DFT results

[ωB97X-D3(BJ)] the reactant complex of the gas-phase ligand exchange RuH2Cl2 + AlH3 → RuH3Cl + AlH2Cl, triplet: interatomic distance R(Ru-Cl) for the bond cleaved during the reaction = 2.22 angstrom, Mayer bond order (MBO) of the Ru–Cl bond cleaved during the reaction = 1.02, interatomic distance R(Al-H) for the bond cleaved during the reaction = 1.79 angstrom, Mayer bond order (MBO) of the Al–H bond cleaved during the reaction = 0.47, separation of the ruthenium and hydrogen atoms between which the reaction forms a bond = 1.73 angstrom, Mayer bond order for the ruthenium–hydrogen bond established in the course of the reaction = 0.47